{"compound": "orthorhombic ZrGeSi", "space_group": "Fdd2", "system": "external pressure of 1.5 GPa", "method": "r2SCAN", "computed energy band gap [eV]": 0.0}
{"compound": "Fe3Mn", "space_group": "R-3m", "method": "WC", "computed energy band gap [eV]": 0.0}
{"compound": "tetragonal Ca2ScNbO6 (calcium scandium niobium oxide)", "space_group": "P4/mmm", "method": "PBE", "computed energy band gap [eV]": 1.4}
{"compound": "cubic lead zirconate", "method": "revPBE", "computed energy band gap [eV]": 2.4}